First-principles data

Zr5PtSb3 (space group P63/mcm) | r²SCAN | shear modulus 68 GPa | E 173 GPa
cubic Ni$_{24}$OsSi$_7$ (space group Pm$\bar{3}$m, #221) | PBEsol | shear modulus 114 GPa | E 296 GPa
CdZn2F6 (space group Pbcn) | r²SCAN | shear modulus 27 GPa | E 71 GPa
monoclinic AsRh$_2$Sn (space group P2$_1$/m, #11) | r2SCAN+rVV10 | shear modulus 73 GPa | E 192 GPa
orthorhombic Ag$_2$Se$_2$SnTe (space group Cmc2$_1$, #36) | r2SCAN+rVV10 | shear modulus 11 GPa | E 30 GPa
Sc2Ni2In (space group Cmmm) | PBEsol | shear modulus 41 GPa | E 108 GPa
Th3Sc3Zr4Pt7Au3Pb7Sn3 (space group R3m) | r2SCAN+rVV10 | shear modulus 51 GPa | E 133 GPa
trigonal In$_3$Pt$_2$ (space group P$\bar{3}$m1, #164) | r²SCAN | shear modulus 47 GPa | E 126 GPa
γ-FeO(OH) (space group Cmc21) | r2SCAN+U | shear modulus 51 GPa | E 130 GPa
monoclinic AgFeMo$_2$O$_8$ (space group C2/c, #15) | r2SCAN+U | shear modulus 21 GPa | E 53 GPa
Zr3In2C2 (space group P-3m1) | r²SCAN | shear modulus 52.4 GPa | E 137 GPa
tetragonal Ni$_5$PtZn$_2$ (space group P$\bar{4}$m2, #115) | r²SCAN | shear modulus 78 GPa | E 206 GPa
orthorhombic Co$_{10}$GeNi$_2$Ta$_3$ (space group Fmmm, #69) | r²SCAN | shear modulus 82 GPa | E 220 GPa
orthorhombic SnS$_2$ (tin disulfide) (space group Imma, #74) | r2SCAN+rVV10 | shear modulus 26 GPa | E 67 GPa
orthorhombic Au$_2$Ca$_6$Si$_9$ (space group Fmmm, #69) | r²SCAN | shear modulus 46 GPa | E 113 GPa
orthorhombic barium cerate (space group Pnma, #62) | r²SCAN | shear modulus 51 GPa | E 133 GPa